Computed values

## yavapaiite-type BaGe(PO₄)₂ (space group C2/m), (100) surface plane, O-terminated, with O and P beneath
DFT (r2SCAN) results
surface energy: 0.91 J/m2

## Ba₆Sn₂NF (space group Fm3̄m), (111) surface plane, terminated by a half layer of F, with Ba₃Sn beneath
r2SCAN+rVV10 results
surface energy: 0.62 J/m2

## Zn₃Mo₂O₉ (space group P2₁/m), (001) surface plane, O-terminated, with O and Mo beneath
DFT (r2SCAN) results
surface energy: 0.51 J/m2

## Ni₇PdSi₈ (space group P1̄), (010) surface plane, Ni-terminated, with Si and Ni beneath
DFT (r2SCAN) results
surface energy: 1.86 J/m2